Computed values

| Crystal | Theory | Stretched Hf-N bond length in the TS geometry (bond breaking) [Å] | abs(ν_imag) at the TS, rigid slab [cm-1] | net Bader charge of the adsorbate at the transition state [e] | ZPE(TS) − ZPE(reactant state) [eV] |
|---|---|---|---|---|---|
| reaction Hf(N(CH3)2)CpN* → HfCpN* + N(CH3)2* on Hf/N-terminated HfN(100) | rev-vdW-DF2 | 3.47 | 154 | -1.19 | -0.04 |